First-principles data

Q: What does r²SCAN+rVV10//rev-vdW-DF2 give for the reaction SiClCH2CHCH2* → SiCH2CHCH2* + Cl* on Si-terminated IrSi(011) (axes b < a < c) (remark: the same calculation in rev-vdW-DF2 missed its lab check; the saddle has no imaginary mode on a rigid slab)?
A: The transition-state energy relative to the adsorbed reactant is 0.47 eV.